Computed values

formula, symmetry, theory, free-ion μ_eff of the f ion at room temperature [μB]
TlTmTe2, R-3m, the free ion's multiplets, 7.6